Simulation summary

formula & space group & case & method & remark & result & expt. \\
\hline
Ga3Al2Sb5 & C2 & - & PBE+D3(BJ) & - & hole mass (harmonic mean over directions) 0.087 m_e & - \\
Fe$_{3}$CoPt$_{3}$Ni$_{5}$ & Pmm2 & +2% biaxial strain in the (001) plane & PW91 & - & calculated band gap 0.0 eV & - \\
VFeP$_{2}$S$_{6}$ & C2 & +2% biaxial strain in the (001) plane, other dimensions held & DFT (LDA) & doubtful: it includes the strain energy of another functional's geometry & energy relative to the unstrained cell 33.18 meV/atom & - \\
SnGeCO & P3m1 & - & DFT (LDA) & - & volume 14 Å³ per atom & - \\
VSe & Cmcm & - & DFT (r2SCAN) & - & largest spin moment on one atom 2.390 μB & - \\
CaDy$_{2}$Cr$_{2}$O$_{7}$ & I4/mmm & - & PBE+U & - & volume 12 Å³ per atom & - \\
zinc-blende InN & - & +1% biaxial strain in the (111) plane & PET-MAD-S 1.6 (machine-learned potential) & - & lowest optical phonon at the zone centre (negative if imaginary) 446.8 cm⁻¹ & - \\
PbHgSeTe & P3m1 & on the lattice of PbCdSeTe & GLLB-SC & - & calculated smallest direct gap 0.691 eV & - \\
ordered Sc$_{0.75}$Al$_{0.25}$N & R$\bar{3}$m & - & DFT (LDA) & doubtful: the gap is so narrow that the bands may be crossed or inverted & calculated smallest direct gap 1.350 eV & - \\
CdFeOS & R3m & on the lattice of MnFeOS & DFT (PBEsol) & doubtful: the gap is so narrow that the bands may be crossed or inverted & calculated smallest direct gap 0.214 eV & - \\
Al2AsSb & R3m & -0.8% biaxial strain in the (0001) plane & PET-OMat-S+D3(BJ) (machine-learned potential) & without LO-TO splitting & highest zone-center phonon frequency 366 cm⁻¹ & - \\
Cu$_{2}$S & Pn$\bar{3}$m & - & PBE+U & - & mean electron effective mass 0.36 electron masses & - \\
GeScBiTe$_{4}$ & Cccm & - & DFT (r2SCAN) & - & formation energy -0.5 eV per atom & - \\
2H-Ag & - & +3% biaxial strain in the (0001) plane & DFT (PBEsol) & - & density of states within about 0.2 eV of the Fermi level 0.285 states/eV per atom; mean Fermi velocity 13.00 10⁵ m/s; mean in-plane stress, positive in tension 5.169 GPa & - \\
LuBiAl2O6 & P4/mmm & - & SevenNet-0 (machine-learned potential) & - & shear modulus (Hill average) 108.5 GPa; Young's modulus (Hill average) 277.8 GPa; elastic constant C11 336.6 GPa; elastic constant C12 155.3 GPa; elastic constant C13 140.7 GPa; elastic constant C33 352.8 GPa & - \\
ordered Mg$_{0.5}$Zn$_{0.5}$O & Pmmn & - & rigid-ion Morse (force field) & - & volume 9 Å³ per atom & - \\
TiNbV$_{2}$N$_{4}$ & P3m1 & -4.5% biaxial strain in the (0001) plane & DFT (PBE) & - & density of states within about 0.2 eV of the Fermi level 0.613 states/eV per atom; energy relative to the unstrained cell 72.43 meV/atom; mean in-plane stress, positive in tension -8.049 GPa & - \\
ScCdInO4 & R3m & -2% biaxial strain in the (11-20) plane & DFT (PBEsol) & - & volume 14 Å³ per atom & - \\
ordered NiSe$_{0.5}$S$_{0.5}$ & P$\bar{6}$m2 & - & PET-OMat-S (machine-learned potential) & without LO-TO splitting & highest zone-center phonon frequency 224 cm⁻¹ & - \\
C14 TiMn$_{2}$ & - & -1% biaxial strain in the (0001) plane & DFT (PBE) & - & lattice constant a 4.682 Å; lattice constant c 7.883 Å; density 7.002 g/cm³; mean distance to the nearest neighbour 2.452 Å; shortest distance from Ti to its first shell of neighbours 2.749 Å; longest distance from Ti to its first shell of neighbours 2.942 Å & unstrained TiMn2 (C14, P63/mmc): a = 4.835, c = 7.933 Å \\
SnSi4C5 & R3m & - & DFT (PBE) & - & volume 12 Å³ per atom & - \\
RuWN$_{2}$ & P3m1 & - & DFT (PBE) & - & calculated band gap 0.0 eV & - \\
Mg$_{10}$TlAl & C2 & - & DFT (PBE) & - & density of states within about 0.4 eV of the Fermi level 0.406 states/eV per atom & - \\
ordered Si$_{2.5}$Sn$_{0.5}$C$_{2}$ & R3m & - & DFT (PBEsol) & - & density of states within about 0.2 eV of the Fermi level 0.226 states/eV per atom & - \\
ordered HgS$_{0.25}$Se$_{0.5}$Te$_{0.25}$ & P3m1 & - & DFT (PBE) & without LO-TO splitting & highest zone-center phonon frequency 226 cm⁻¹ & - \\
low-temperature CrI$_{3}$ & - & - & r2SCAN+rVV10 & without LO-TO splitting & highest zone-center phonon frequency 253 cm⁻¹ & - \\
GdYPt$_{2}$Sn$_{2}$ & R3m & - & DFT (PBEsol) & - & density 10.17 g/cm³; mean distance to the nearest neighbour 2.839 Å; lattice constant a 4.658 Å; lattice constant c 22.78 Å; mean distance from the Sn site to its 4 nearest neighbours 2.851 Å & - \\
Mg2Zn3O5 & Imm2 & - & MACE-MPA-0+D3(BJ) (machine-learned potential) & - & formation energy -2.1 eV per atom & - \\
ordered CaBr$_{0.5}$I$_{1.5}$ & P3m1 & - & BLYP+D3 & - & hole mass (harmonic mean over directions) 0.762 m_e & - \\
PdNi3Si8 & Cmmm & - & DFT (PBEsol) & - & density 5.098 g/cm³; mean distance to the nearest neighbour 2.349 Å; lattice constant a 7.708 Å; lattice constant b 11.13 Å; lattice constant c 3.851 Å; mean distance from the Pd site to its 8 nearest neighbours 2.448 Å & - \\
Co20In3B6 & Fm-3m & - & DFT (PBE) & - & lattice constant a 10.66 Å & - \\
CdSnS$_{3}$ & R32 & - & DFT (PBEsol) & - & lattice constant a 6.598 Å; lattice constant c 17.50 Å; density 4.943 g/cm³; mean distance to the nearest neighbour 2.557 Å; shortest distance from Cd to its first shell of neighbours 2.554 Å; longest distance from Cd to its first shell of neighbours 2.799 Å & - \\